First-principles data

Crystal	System	Method	Remark	Lower limit of log₁₀[r_uptake(H-terminated Si)/r_uptake(SiO2)] at 250 °C	Upper limit of the log10 uptake rate ratio, H-terminated Si vs. SiO2, at 250 °C
Si(100)-(2×1), with one H on each dimer atom versus amorphous SiO2 with 4.1 OH per nm²	initial uptake of Si2Cl6 after the inhibitor (dimethylamino)trimethylsilane (100 Pa; a full layer wherever it stays), precursor at 10 Pa	transition-state theory on HSE06-D3(BJ)//r²SCAN+rVV10 (no better than guessing on published processes)	r2SCAN+rVV10 missed its lab check on sticking probabilities; first steps on ideal surfaces, not a film's selectivity; one patch of a glass that a learned potential made; the limits are for a further step that takes 1 s or no time; the slab has a lower form; this approach missed its lab check on selectivity	5.3	8.4